Calculated properties

1. (0001) surface of LaF3, reaction La(OCH3)3* → La vacancy + La(OCH3)3(g) at a top La atom (originally bonded to 9 F), in-plane supercell area: 1.33 nm2: r2SCAN+rVV10 (remark: not checked against measurements) energy change on desorption of the etch product 6.59 eV
2. HfO2(-111) (monoclinic, fluorinated surface, 18.3 F/nm²), reaction Hf(OCH3)* + 3 F* → Hf vacancy + HfF3(OCH3)(g) at a top Hf atom (originally bonded to already come out onto the surface, 6.3 Å from its site, and has 6 F), rebuilt surface structure, A_cell = 1.31 nm²: ωB97M-V//r2SCAN+rVV10 (remark: not checked against measurements; includes a rearrangement of the surface; the surface has many rebuilt forms, and lower ones may exist; the surface is metastable, as it has a lower form) energy change on desorption of the etch product 3.23 eV
3. (01-12) surface of α-AlF3 at its pentacoordinate site, reaction Al(CH3)3* → Al vacancy + Al(CH3)3(g) at a top Al atom (originally bonded to 5 F), in-plane supercell area: 1.92 nm2: rev-vdW-DF2//r2SCAN+rVV10 (remark: not checked against measurements; a state may be metastable; includes a rearrangement of the surface) energy change on desorption of the etch product 1.94 eV
4. amorphous Al2O3 with 7.2 F per nm², reaction Al* + 3 F* → Al vacancy + AlF3(g) at a top Al atom (originally bonded to 2 O and 2 F), 1.11 nm² cell: rev-vdW-DF2//r2SCAN+rVV10 (remark: not checked against measurements; one patch of a glass that a learned potential made; the surface is metastable, as it has a lower form) energy change on desorption of the etch product 2.76 eV